Computed values

According to ωB97M-V/SMD//B3LYP-D4, the oxidation of the Si–Ge bond in the SiGe cluster model Si(SiH3)2(OH)-GeH3 by H2O2 in aqueous solution (3 further explicit waters, etchant at 1 mol/L, multistep oxidation) (remark: this method missed its lab check; ωB97M-V's barriers for Ge and SiGe are far above those from measured etch rates) has an effective activation Gibbs energy at 25 °C (maximum rise above the lowest preceding minimum, reactants included) of 92.1 kJ/mol, a log10 of the per-bond transition state theory rate in s⁻¹ at 25 °C in 1 M etchant of -3.3 and a log10 k_Eyring (second order, per bond, k in L mol⁻¹ s⁻¹, dilute limit, 25 °C) of -3.3. At the r2SCAN+rVV10 level, MoOF4 adsorbed on a full inhibitor layer of bis(dimethylamino)dimethylsilane (bound by SiMe2(NMe2)2 → SiC4H12N* + C2H6N*; 1.3 per nm²), less one molecule per cell, on pristine W(110) (1.48 nm² cell) (remark: not checked against measurements) shows a molecular E_ads, negative for exothermic adsorption of -4.59 eV.